Calculated properties

Crystal	Space group	Case	Theory	Result
Cr(NH2)3	P63/m	-	r²SCAN+rVV10	E<sub>f</sub> -0.5 eV/atom
Cs2TlBiCl6	P21/c	-	r²SCAN+rVV10	compression modulus 20 GPa
Ti<sub>2</sub>AlCsO<sub>6</sub>	#15	-	r²SCAN+rVV10	total magnetic moment per atom 0.0 μB/atom
Al<sub>4</sub>ZnNi<sub>8</sub>Mn<sub>3</sub>	#123	-	r2SCAN meta-GGA	mass density 7.03 g/cc; energy above the convex hull of competing phases 17 meV per atom; cohesive energy 4.40 eV/atom; N(E<sub>F</sub>) 0.46 per eV per atom
LuSr<sub>2</sub>SbO<sub>6</sub>	#148	-	DD-r²SCANH with spin-orbit coupling	DD-r²SCANH direct–fundamental gap difference E<sub>g</sub>,dir − E<sub>g</sub> 0.20 eV
ReSc<sub>3</sub>C<sub>4</sub>	#71	-	DFT (PBE)	E<sub>f</sub> -0.4 eV/atom
AuBiSe<sub>2</sub>	#164	-	r²SCAN+rVV10	mean atomic volume 24 Å³ per atom
Co<sub>2</sub>BaO<sub>3</sub>	#36	-	r²SCAN+U+rVV10	mass density 5.68 g/cc; energy above the convex hull of competing phases 30 meV per atom
Pb<sub>2</sub>Rb<sub>2</sub>S<sub>3</sub>	#12	-	DFT (PBE)	mass density 4.31 g/cc; cohesive energy 3.12 eV/atom
bismuth tantalate	#13	-	r2SCAN meta-GGA	total magnetic moment per atom 0.0 μB/atom
thiospinel Co<sub>2</sub>ZnS<sub>4</sub>	-	start: r²SCAN	GW (G₀W₀@r²SCAN)	computed bandgap 1.3 eV
Mg<sub>7</sub>Nd	#123	-	DFT (PBE)	mean atomic volume 25 Å³ per atom